DFT results

NbMo₂(0001) surface in P3̄m1 (14.0 Å film) was studied in PBE, where its average nearest-neighbour interatomic distance equals 2.672 Å, its slab thickness between the outermost nuclei equals 12.49 Å and its min. internuclear distance equals 2.476 Å.
Al₅GaN₆(101̄0) surface in P31m (4.7 Å film) was studied in r²SCAN, where its average nearest-neighbour interatomic distance equals 1.822 Å, its slab thickness between the outermost nuclei equals 3.209 Å and its min. internuclear distance equals 1.785 Å.
Mn₂HgS₃(100) surface in Imm2 (4.1 Å film) was studied in PBE, where its average nearest-neighbour interatomic distance equals 2.370 Å, its slab thickness between the outermost nuclei equals 2.484 Å and its min. internuclear distance equals 2.342 Å.
FeCoB₂(100) surface in Pmn2₁ (6.0 Å film) was studied in PBE, where its average nearest-neighbour interatomic distance equals 1.926 Å, its slab thickness between the outermost nuclei equals 4.402 Å and its min. internuclear distance equals 1.770 Å.
TiNbSi₄(010) surface in Amm2 (3.5 Å film) was studied in PBEsol, where its average nearest-neighbour interatomic distance equals 2.462 Å, its slab thickness between the outermost nuclei equals 3.164 Å and its min. internuclear distance equals 2.365 Å.
Sc₂Ni₂Sn(100) surface in P4/mbm (3.5 Å film) was studied in PBEsol, where its average nearest-neighbour interatomic distance equals 2.476 Å, its slab thickness between the outermost nuclei equals 2.212 Å and its min. internuclear distance equals 2.453 Å.
Within PBE, TiWC(112̄0) surface in P3m1 (7.5 Å film) is found to have an average nearest-neighbour interatomic distance of 2.068 Å, a slab thickness between the outermost nuclei of 6.024 Å and a min. internuclear distance of 2.011 Å.
The (100) surface of LaCu2Ge2 in I4/mmm (4.2 Å film) was studied in PBEsol, where its average nearest-neighbour interatomic distance equals 2.524 Å, its slab thickness between the outermost nuclei equals 2.339 Å and its min. internuclear distance equals 2.400 Å.